Computed values

We ran r²SCAN+rVV10 on a tetragonal BaNb7O9 (001)/B2 TbMg (100) junction and found that its interfacial work of separation is 2.40 J/m^2, its shortest distance across the interface is 2.26 Å and its work function difference (film minus the substrate) is 0.22 eV. When a cubic ScAl3 (100)/tetragonal PrSF (001) junction is calculated with r²SCAN+rVV10 (remark: this method failed a lab check: work of separation), the interfacial work of separation is 1.67 J/m^2.